According to PET-OMAD-S+D3(BJ) (machine-learned potential), Mo₃S₃Se₂Te in P3m1 (remark: without LO-TO splitting) has a highest Γ-point phonon frequency of 442 1/cm. At the rev-vdW-DF2 level, CoTi₂ in I4/mmm (remark: without LO-TO splitting) shows a highest Γ-point phonon frequency of 329 1/cm. At the revPBE0 level, MoO₆W in R3m (at 4 GPa) (remark: without LO-TO splitting) shows a highest Γ-point phonon frequency of 1110 1/cm. According to HSE06, HfZrHg2 in P4mm (remark: without LO-TO splitting) has a highest Γ-point phonon frequency of 172 1/cm. According to r2SCAN, Ga2Se2Te in I41md (-4.5% biaxial strain in the (110) plane, other dimensions held) (remark: without LO-TO splitting) has a highest Γ-point phonon frequency of 298 1/cm. According to PBEsol, Co₂FeNNi in P4/mmm (on the lattice of FeCo2PdN) (remark: without LO-TO splitting) has a highest Γ-point phonon frequency of 613 1/cm. According to SevenNet-l3i5 (machine-learned potential), Zr6FeIn2 in P-62m (remark: without LO-TO splitting) has a highest Γ-point phonon frequency of 180 1/cm. At the PBEsol level, rock-salt hafnium monocarbide (+2% biaxial strain in the (111) plane) (remark: without LO-TO splitting) shows a highest Γ-point phonon frequency of 430 1/cm. At the PET-OMAD-S (machine-learned potential) level, Sc₆SiSn₂Te₃ in C2/m (at 1 GPa) (remark: without LO-TO splitting) shows a highest Γ-point phonon frequency of 321 1/cm. At the r2SCAN level, Cd₃Mg₂STe₄ in R3m (remark: without LO-TO splitting) shows a highest Γ-point phonon frequency of 360 1/cm. At the BEEF-vdW level, As₄Ga₂In₃Sb in R3m (remark: without LO-TO splitting) shows a highest Γ-point phonon frequency of 239 1/cm. At the MACE-MPA-0 (machine-learned potential) level, Cu₃Ni₂ in R3̄m (remark: without LO-TO splitting) shows a highest Γ-point phonon frequency of 251 1/cm.